## m-ZrO2 (110) slab in vacuum (P21/c, 8 cation layers), surface loading of 5 H2O for every 39 Å² of each face
one-shot HSE06 on r2SCAN+rVV10 orbitals and geometries results
remark: not checked against measurements; some molecules are loosely bound and turn easily; sensitive to the arrangement of H; the k-mesh can miss a band edge
electron affinity (from the bulk band edge, mean of both faces): 2.18 eV

## substrate-free Hf0.5Zr0.5O2 film 6 cation layers thick, cut parallel to the (001) plane of the tetragonal P42/nmc crystal, orientation referred to a 3.6 Å × 3.6 Å × 5.2 Å cell, cation planes alternately Hf and Zr, peroxide formed by adding 1 O per 26 Å² to each face
HSE06 on r2SCAN+rVV10 geometries results
remark: not checked against measurements; the k-mesh can miss a band edge
electron affinity (from the bulk band edge, mean of both faces): 3.01 eV

## m-HfO2 (001) slab in vacuum (P21/c, 6 cation layers), 2×1 surface cell, no adsorbates
one-shot HSE06 on r2SCAN+rVV10 orbitals and geometries results
remark: not checked against measurements; the k-mesh can miss a band edge
electron affinity (from the bulk band edge, mean of both faces): 2.76 eV